| formula | space group | case | method | mean distance to the closest neighbouring atom [Å] | smallest first-neighbour distance of lead [Å] | longest Pb bond length in the first coordination shell [Å] |
|---|---|---|---|---|---|---|
| Pb3CdS2Se2 | R3m | -2.25% biaxial strain in the (11-20) plane, other dimensions held | DFT-HSE06 | 2.862 | 2.899 | 3.018 |